At the PET-OMat-S (machine-learned potential) level, rhombohedral Ga13CN (space group No. 160) (remark: doubtful: the cell and its end members may not have kept one structure) shows an energy of mixing ΔE_mix (reference states: Ga13C2 and Ga13N2, both in space group R-3m) of -2.600 meV atom⁻¹.